monoclinic LuInNb2O8 (Cm) was studied in r2SCAN+D3(BJ)-ATM, where its electron effective mass equals 1.47 electron masses.